Crystal	Symmetry	Theory	Remark	Result
cubic CoPt	Pm-3m	GGA-PBEsol	doubtful: the cell is unstable against strain in DFT	C11 130.4 GPa; C12 298.9 GPa; C44 143.5 GPa
Cu2MgSiO4	P-3m1	SevenNet-0 (machine-learned potential)	-	C11 171.3 GPa; C12 63.40 GPa; C13 97.21 GPa; C33 370.3 GPa; C44 -31.85 GPa